Computed values

formula; space group; case; functional; result; observed
TlFe₇Mo₁₂O₄₈; P1, No. 1; -; r2SCAN+U; energy of formation -1.82 eV per atom; -
Ba₄As₂Te; Pnma, No. 62; neutral Te vacancy; r2SCAN+rVV10; change of the net moment by a vacancy 0.00 μB; -
stibnite antimony(III) sulfide; Pnma, No. 62; -; hybrid DFT (HSE06); calculated least direct gap 1.96 eV; smallest direct gap = 1.72 eV (single crystal, optical absorption)
NaLa₇Bi₇IO₃₂; P2, No. 3; -; DFT (r2SCAN); net moment 0.00 μB per atom; -
SrIn₂As₂; P6₃/mmc, No. 194; -; r2SCAN+rVV10; bulk modulus 53 GPa; -
Bi₂HgO₄; C2/m, No. 12; -; r2SCAN+D4; volume 17.2 Å³ per atom; -
CuNiVO₄; P-1, No. 2; -; r2SCAN+U; "shear modulus 29 GPa; Young's modulus 72 GPa"; -
Y₃Ir₃Sn; Cmcm, No. 63; -; DFT (r2SCAN); energy of formation -0.86 eV per atom; -
K3Ta4N8; P-4; -; DFT (r2SCAN); volume 20.0 Å³ per atom; -
Ge7PoO16; P2; -; hybrid DFT (HSE06); "calculated least direct gap 4.58 eV; density 4.12 g/cm³; energy above competing phases 73 meV/atom"; -
BaNb16V9Cr12Si8; P-6m2; -; DFT (r2SCAN); energy of formation -0.25 eV per atom; -
TaNb₁₁Si₁₁B; Amm2, No. 38; -; DFT (r2SCAN); "density 7.02 g/cm³; energy above competing phases 76 meV/atom; cohesive energy 6.26 eV/atom; states at Fermi level 0.45 per eV per atom"; -